First-principles data

Task: estimate the r2SCAN meta-GGA result for Zr2MoN3 (Cmcm, #63).
Answer: rigidity modulus 170 GPa and Young's modulus 424 GPa

Q: What does r2SCAN+rVV10 give for LaBiSnS5 (Pnnm, #58)?
A: The atomic volume is 22.5 Å³ per atom.

Experiment gives CrTe (P63/mmc) an ordered moment of 2.45 μB (NiAs type, for Cr) and a saturation magnetisation of 0.31 T (NiAs type, 293 K).
Task: estimate the r2SCAN meta-GGA result for NiAs-type chromium(II) telluride (P63/mmc, #194).
Answer: maximum local magnetic moment 3.86 Bohr magnetons, μ_0M_s 0.98 T, abs((N_↑ − N_↓)/(N_↑ + N_↓)) at E_F 100 % and energy by which FM order is favored over the best competing order 89 meV per magnetic atom

Q: What does DFT (PBEsol) give for Au2AgGa (Pmc21, #26)?
A: The D_calc is 13.79 g/cm³ and the density of states at the Fermi level is 0.25 per eV per atom.

Q: What does r2SCAN+DMFT at 600 K with J = 0.3 eV and a fixed double counting give for CoTi2N2 (P4/nmm, #129) (j: 0.3, double counting: fixed, bands: r2scan, kelvin: 600)?
A: The proportion of states on the magnetic ions at the poorer edge of the DMFT band gap, defined as 0 if the gap is absent or set by a broad band is 0.00 %.

Task: estimate the r2SCAN meta-GGA result for Sr5CaRu3H18 (P3m1, #156).
Answer: bulk modulus K 54 GPa

Q: What does r2SCAN+rVV10 give for Au2Sc2SnS4 (C2/m)?
A: The D_calc is 6.48 g/cm³, the decomposition energy ΔE_d (compound minus competing phases) is 55 meV/atom, the energy of cohesion is 4.83 eV/atom and the density of states at the Fermi level is 0.09 per eV per atom.

Task: estimate the r2SCAN+U result for ZnWO3 (Fddd, #70).
Answer: formation energy -1.77 eV/atom